Computed values

r²SCAN run on orthorhombic LaRh3Si2 (space group #74) finished: states at the Fermi level per eV per atom of its element (La 5d) = 0.19, states at the Fermi level per eV per atom of its element (La 4f) = 0.026, states at the Fermi level per eV per atom of its element (Rh 4d) = 0.13, states at the Fermi level per eV per atom of its element (Si 3p) = 0.10
r²SCAN run on orthorhombic ScFeGe2 (space group #55) finished: states at the Fermi level per eV per atom of its element (Sc 3d) = 0.51, states at the Fermi level per eV per atom of its element (Fe 3d) = 0.77, states at the Fermi level per eV per atom of its element (Ge 4s) = 0.021, states at the Fermi level per eV per atom of its element (Ge 4p) = 0.17
r²SCAN run on orthorhombic BaAg10Ga2 (space group #69) finished: states at the Fermi level per eV per atom of its element (Ba 5d) = 0.50, states at the Fermi level per eV per atom of its element (Ag 4d) = 0.039, states at the Fermi level per eV per atom of its element (Ga 4s) = 0.076, states at the Fermi level per eV per atom of its element (Ga 4p) = 0.39
r²SCAN run on MgAu3In (space group Cm) finished: states at the Fermi level per eV per atom of its element (Au 5d) = 0.054, states at the Fermi level per eV per atom of its element (In 5s) = 0.10, states at the Fermi level per eV per atom of its element (In 5p) = 0.32
r²SCAN run on orthorhombic ReCoB (space group #62) finished: states at the Fermi level per eV per atom of its element (Re 5d) = 0.89, states at the Fermi level per eV per atom of its element (Co 3d) = 0.83, states at the Fermi level per eV per atom of its element (B 2p) = 0.086
r2SCAN+rVV10 run on monoclinic IrTe2 (space group #5) finished: states at the Fermi level per eV per atom of its element (Ir 5d) = 0.19, states at the Fermi level per eV per atom of its element (Te 5s) = 0.009, states at the Fermi level per eV per atom of its element (Te 5p) = 0.26
r²SCAN run on cubic W3Ga (space group #223) finished: states at the Fermi level per eV per atom of its element (W 5d) = 0.43, states at the Fermi level per eV per atom of its element (Ga 4s) = 0.012, states at the Fermi level per eV per atom of its element (Ga 4p) = 0.083
r²SCAN run on tetragonal CaPd8 (space group #139) finished: states at the Fermi level per eV per atom of its element (Ca 3d) = 0.071, states at the Fermi level per eV per atom of its element (Pd 4d) = 1.31
r²SCAN run on orthorhombic Ba4Pd2Si21 (space group #40) finished: states at the Fermi level per eV per atom of its element (Ba 5d) = 0.26, states at the Fermi level per eV per atom of its element (Pd 4d) = 0.19, states at the Fermi level per eV per atom of its element (Si 3p) = 0.15
r²SCAN run on LaPd2As2 (space group P4/nmm) finished: states at the Fermi level per eV per atom of its element (La 5d) = 0.30, states at the Fermi level per eV per atom of its element (La 4f) = 0.084, states at the Fermi level per eV per atom of its element (Pd 4d) = 0.24, states at the Fermi level per eV per atom of its element (As 4s) = 0.025, states at the Fermi level per eV per atom of its element (As 4p) = 0.30
r²SCAN run on trigonal AgNi2Te3 (space group #164) finished: states at the Fermi level per eV per atom of its element (Ag 4d) = 0.026, states at the Fermi level per eV per atom of its element (Ni 3d) = 0.17, states at the Fermi level per eV per atom of its element (Te 5s) = 0.008, states at the Fermi level per eV per atom of its element (Te 5p) = 0.23
r²SCAN run on rhombohedral Ca3MgAg8 (space group #160) finished: states at the Fermi level per eV per atom of its element (Ca 3d) = 0.54, states at the Fermi level per eV per atom of its element (Ag 4d) = 0.048
r²SCAN run on orthorhombic Fe3Zn10 (space group #42) finished: states at the Fermi level per eV per atom of its element (Fe 3d) = 0.76, states at the Fermi level per eV per atom of its element (Zn 3d) = 0.008
r²SCAN run on Sr3RhAg2 (space group Pnma) finished: states at the Fermi level per eV per atom of its element (Sr 4d) = 0.61, states at the Fermi level per eV per atom of its element (Rh 4d) = 0.59, states at the Fermi level per eV per atom of its element (Ag 4d) = 0.045
r²SCAN run on orthorhombic Mn2Pd5Ge (space group #55) finished: states at the Fermi level per eV per atom of its element (Mn 3d) = 0.071, states at the Fermi level per eV per atom of its element (Pd 4d) = 0.12, states at the Fermi level per eV per atom of its element (Ge 4s) = 0.063, states at the Fermi level per eV per atom of its element (Ge 4p) = 0.33
r²SCAN run on BaNi5Ga3 (space group Cmcm) finished: states at the Fermi level per eV per atom of its element (Ba 5d) = 0.35, states at the Fermi level per eV per atom of its element (Ni 3d) = 0.43, states at the Fermi level per eV per atom of its element (Ga 4s) = 0.042, states at the Fermi level per eV per atom of its element (Ga 4p) = 0.34
r²SCAN run on orthorhombic SrAgAl2Si (space group #44) finished: states at the Fermi level per eV per atom of its element (Sr 4d) = 0.30, states at the Fermi level per eV per atom of its element (Ag 4d) = 0.053, states at the Fermi level per eV per atom of its element (Al 3p) = 0.20, states at the Fermi level per eV per atom of its element (Si 3p) = 0.18
r²SCAN run on orthorhombic WCoNi (space group #44) finished: states at the Fermi level per eV per atom of its element (W 5d) = 0.36, states at the Fermi level per eV per atom of its element (Co 3d) = 0.19, states at the Fermi level per eV per atom of its element (Ni 3d) = 0.21
r²SCAN run on Ni2GaAl2 (space group P-3m1) finished: states at the Fermi level per eV per atom of its element (Ni 3d) = 0.28, states at the Fermi level per eV per atom of its element (Ga 4s) = 0.030, states at the Fermi level per eV per atom of its element (Ga 4p) = 0.19, states at the Fermi level per eV per atom of its element (Al 3p) = 0.17
r²SCAN run on tetragonal MoPt12Ga3 (space group #123) finished: states at the Fermi level per eV per atom of its element (Mo 4d) = 0.89, states at the Fermi level per eV per atom of its element (Pt 5d) = 0.58, states at the Fermi level per eV per atom of its element (Ga 4s) = 0.026, states at the Fermi level per eV per atom of its element (Ga 4p) = 0.071
r²SCAN run on Pd5Ag6 (space group C2/m) finished: states at the Fermi level per eV per atom of its element (Pd 4d) = 0.44, states at the Fermi level per eV per atom of its element (Ag 4d) = 0.046
r²SCAN run on tetragonal Mg3In2Bi (space group #123) finished: states at the Fermi level per eV per atom of its element (In 5s) = 0.12, states at the Fermi level per eV per atom of its element (In 5p) = 0.48, states at the Fermi level per eV per atom of its element (Bi 6s) = 0.027, states at the Fermi level per eV per atom of its element (Bi 6p) = 0.42
r²SCAN run on rhombohedral HfTi4Se8 (space group #166) finished: states at the Fermi level per eV per atom of its element (Hf 5d) = 0.23, states at the Fermi level per eV per atom of its element (Ti 3d) = 1.11, states at the Fermi level per eV per atom of its element (Se 4p) = 0.089
r²SCAN run on GdRuB2 (space group Pnma) finished: states at the Fermi level per eV per atom of its element (Gd 5d) = 0.42, states at the Fermi level per eV per atom of its element (Gd 4f) = 0.049, states at the Fermi level per eV per atom of its element (Ru 4d) = 1.07, states at the Fermi level per eV per atom of its element (B 2p) = 0.29
r²SCAN run on V4Mo5Cr (space group P4/mmm) finished: states at the Fermi level per eV per atom of its element (V 3d) = 0.52, states at the Fermi level per eV per atom of its element (Mo 4d) = 0.37, states at the Fermi level per eV per atom of its element (Cr 3d) = 0.45
r²SCAN run on MgMo2Ir3 (space group P4/mmm) finished: states at the Fermi level per eV per atom of its element (Mo 4d) = 0.75, states at the Fermi level per eV per atom of its element (Ir 5d) = 0.51
r²SCAN run on orthorhombic Mg2ZrPd (space group #63) finished: states at the Fermi level per eV per atom of its element (Zr 4d) = 1.38, states at the Fermi level per eV per atom of its element (Pd 4d) = 0.12
r²SCAN run on rhombohedral IrPt2Au (space group #166) finished: states at the Fermi level per eV per atom of its element (Ir 5d) = 1.36, states at the Fermi level per eV per atom of its element (Pt 5d) = 1.05, states at the Fermi level per eV per atom of its element (Au 5d) = 0.16
r2SCAN+U run on La3CeCu2O8 (space group P4mm) finished: states at the Fermi level per eV per atom of its element (La 5d) = 0.004, states at the Fermi level per eV per atom of its element (La 4f) = 0.002, states at the Fermi level per eV per atom of its element (Ce 5d) = 0.008, states at the Fermi level per eV per atom of its element (Ce 4f) = 2.34, states at the Fermi level per eV per atom of its element (Cu 3d) = 0.31, states at the Fermi level per eV per atom of its element (O 2p) = 0.061
r²SCAN run on orthorhombic Ba2Ni2Ag (space group #71) finished: states at the Fermi level per eV per atom of its element (Ba 5d) = 0.44, states at the Fermi level per eV per atom of its element (Ni 3d) = 0.39, states at the Fermi level per eV per atom of its element (Ag 4d) = 0.036
r²SCAN run on tetragonal BaGa2Sn2 (space group #139) finished: states at the Fermi level per eV per atom of its element (Ba 5d) = 0.35, states at the Fermi level per eV per atom of its element (Ga 4s) = 0.095, states at the Fermi level per eV per atom of its element (Ga 4p) = 0.33, states at the Fermi level per eV per atom of its element (Sn 5s) = 0.049, states at the Fermi level per eV per atom of its element (Sn 5p) = 0.18
r²SCAN run on MoZn3 (space group P63/mmc) finished: states at the Fermi level per eV per atom of its element (Mo 4d) = 0.49, states at the Fermi level per eV per atom of its element (Zn 3d) = 0.008